[HISS+SOC] ordered Mo0.75W0.25Se2 (space group Imm2, orthorhombic): calculated VBM–CBM gap = 1.42 eV
[HISS] Al2SSe2 (space group Imm2), (100) surface, 11.4 Å film: calculated VBM–CBM gap = 3.81 eV
[HSE] CoI3 (space group R-3), sheet, 3 layers: calculated VBM–CBM gap = 1.73 eV
[HSE] Ta2WMoC4 (space group P3m1), (11-20) surface, 4.4 Å film: calculated VBM–CBM gap = 0.00 eV
[GGA-PBEsol] Y2MgS3 (space group P-3m1, trigonal): calculated VBM–CBM gap = 0.00 eV
[HSE] VY2AsO8 (space group I-4m2, tetragonal): calculated VBM–CBM gap = 5.15 eV
[HISS] VTa4Ge3 (space group I4/mcm, tetragonal): calculated VBM–CBM gap = 0.00 eV
[HISS] CuPSe (space group Pnma): calculated VBM–CBM gap = 0.00 eV
[GFN1-xTB (tight binding)] ordered Si0.25Ge0.75 (space group I-42d, tetragonal): calculated VBM–CBM gap = 0.28 eV
[HISS] CaRb2Br4 (space group C2/m, monoclinic): calculated VBM–CBM gap = 5.85 eV
[r²SCAN+rVV10] Ca2Cu2AsSb (space group P-6m2), (11-20) surface, 6.4 Å film: calculated VBM–CBM gap = 0.57 eV
[HISS] SrTl2O2 (space group R-3m): calculated VBM–CBM gap = 2.80 eV
[HSE] InBi2SbTe6, (010) thin film, about 10 Å thick (on the ordered crystal's own axes), with V for the outermost Sb: calculated VBM–CBM gap = 0.00 eV
[BEEF-vdW] Cu2AgRu (space group P3m1, trigonal), (11-20) facet, 6.6 Å film: calculated VBM–CBM gap = 0.00 eV
[HSE06+D3(BJ)] WMo4S5Se5 (space group Cm), sheet, 2 layers: calculated VBM–CBM gap = 1.65 eV
[HSE] Ni2PtRu (space group P4/mmm, tetragonal): calculated VBM–CBM gap = 0.00 eV
[HISS] Co4Zn (space group I4/m): calculated VBM–CBM gap = 0.00 eV
[GGA-PBEsol] SnIrU (space group P-62m, hexagonal), (10-10) facet, 6.3 Å film: calculated VBM–CBM gap = 0.00 eV
[HSE] CuScY (space group P4/nmm, tetragonal): calculated VBM–CBM gap = 0.00 eV
[GGA-PBEsol] AgPdZr (space group I4mm, tetragonal): calculated VBM–CBM gap = 0.00 eV
[r²SCAN] WFe5Si4 (space group P4/mmm, tetragonal), (110) facet, 5.8 Å film: calculated VBM–CBM gap = 0.00 eV
[N12] ScO (space group R-3m, rhombohedral), (11-20) facet, 8.2 Å film: calculated VBM–CBM gap = 0.00 eV
[BEEF-vdW] CuRu, (11-20) thin film, about 8 Å thick, with Mn for the outermost Ru: calculated VBM–CBM gap = 0.00 eV
[GGA-PBEsol] ScCuOS (space group P4/nmm), (100) surface, 14.4 Å film (remark: doubtful: the cells may differ in a second way, such as a distortion that only some of them made, so their differences needn't come from the stated change): calculated VBM–CBM gap = 1.53 eV
[HSEsol] Au9Ti (space group C2/m, monoclinic), (010) facet, 6.0 Å film: calculated VBM–CBM gap = 0.00 eV
[HSE12s] AgAuAl2O4 (space group P-6m2): calculated VBM–CBM gap = 1.65 eV
[GGA-PBEsol] Zr4ZnIn (space group C2/m), (100) surface, 14.6 Å film: calculated VBM–CBM gap = 0.00 eV
[HSE] Co2Rh (space group P4/nmm, tetragonal), (100) facet, 6.5 Å film: calculated VBM–CBM gap = 0.00 eV
[HSE] Pb5SSe2Te2 (space group Immm, orthorhombic), (100) facet, 8.8 Å film: calculated VBM–CBM gap = 1.10 eV
[sX-LDA] La4SrBa3N4Se4 (space group P1, triclinic): calculated VBM–CBM gap = 1.72 eV
[r²SCAN] GaK (space group Pnma, orthorhombic), (001) facet, 12.7 Å film: calculated VBM–CBM gap = 0.00 eV
[DFT-LDA] Sc2N (space group R-3m, rhombohedral): calculated VBM–CBM gap = 0.00 eV